tetragonal KRh2HgPb5 [I4/mcm, #140] by DFT-r2SCAN → net magnetic moment μ 0.00 μ_B/atom
orthorhombic KBaFeS4 [Pnma, #62] by r²SCAN+rVV10 → heat of formation -1.17 eV atom⁻¹
rhombohedral Sr3LaSbTe2Se [R3m, #160] by r²SCAN+rVV10 → shear modulus 26 GPa, Young's modulus E 65 GPa
tetragonal HfZr2Si (111) surface [P4_2/n, #86] by DFT-r2SCAN → work function φ 3.83 eV
tetragonal Ba5BeB2N6 (101) surface [P4/mmm, #123] by r²SCAN+rVV10 → specific surface energy 0.86 J m⁻²
K2Mg3Mo6O16 [P-3m1] by DFT-r2SCAN → incompressibility 116 GPa
tetragonal Ag2GaBO4 [I-4, #82], element: Ag by r²SCAN, initial state alone → mean Ag 3d5/2 core-electron binding energy (CEBE) neglecting final-state effects 365.41 eV, maximum Ag 3d5/2 BE difference between sites (initial-state estimate) 0.55 eV
cubic Sr2TiSiO6 [Fm-3m, #225] by DFT-r2SCAN → incompressibility 209 GPa
tetragonal TlAgZnSiS4 (100) surface [I-4, #82] by r²SCAN+rVV10 → specific surface energy 0.38 J m⁻²
trigonal TlBaSn2N2 [P-3m1, #164] by r²SCAN+rVV10 → mean atomic volume 21.1 Å³ per atom
orthorhombic Fe13Cu2Si4 [Cmmm, #65] by DFT-r2SCAN → heat of formation -0.16 eV atom⁻¹
tetragonal ScRu2Si2 (001) surface [I4/mmm, #139] by DFT-r2SCAN (remark: on (001), next to Sc and Si) → DFT-r2SCAN reaction barrier for H2 dissociation starting from the free molecule and clean surface 0.35 eV, ΔE‡_diss(H2*, r²SCAN) 0.56 eV, DFT-r2SCAN transition-state energy for bond cleavage in H2 0.35 eV
monoclinic Y2GaIrW2O12 [Pc, #7] by DFT-HSE06 → theoretical lowest direct bandgap 2.42 eV
monoclinic Bi(SO3)F [P2_1/m, #11] by DFT-HSE06 → theoretical band gap 4.89 eV
tetragonal Tl3GaTe4 [I-42m, #121] by DFT-HSE06 → theoretical band gap 0.34 eV
orthorhombic TaRhGe [Pnma, #62] by DFT-r2SCAN → heat of formation -0.59 eV atom⁻¹
rhombohedral MgNi3Cu2 (01-15) surface [R3m, #160] by DFT-r2SCAN → specific surface energy 1.70 J m⁻²
tetragonal La2Ta2O7I2 [P4_2/m, #84] by DFT-r2SCAN → mean atomic volume 17.7 Å³ per atom
In2SnO5 [C2/c] by DFT-HSE06 → mean atomic volume 12.8 Å³ per atom
KW3Te3 [P63/m] by r²SCAN+rVV10 → net magnetic moment μ 0.00 μ_B/atom
Ru7RhGe12 [P-4] by DFT-r2SCAN → mean atomic volume 15.3 Å³ per atom
trigonal ScH2I [P-3m1, #164] by DFT-r2SCAN → ρ 4.59 g/cm3, energy relative to the most stable decomposition products 65 meV atom⁻¹, energy of cohesion 3.31 eV atom⁻¹
orthorhombic TaNbC [Pca2_1, #29] by DFT-r2SCAN → net magnetic moment μ 0.00 μ_B/atom
hexagonal Zr16Cd5Ga5N8 [P-6m2, #187] by DFT-r2SCAN → net magnetic moment μ 0.00 μ_B/atom